Calculated properties

PBE predicts that the NiCoGe₂Si₂ (112̄0) surface (space group R3m, No. 160) (3.9 Å slab) has a density of states within about 0.2 eV of the Fermi level of 0.550 states/eV per atom.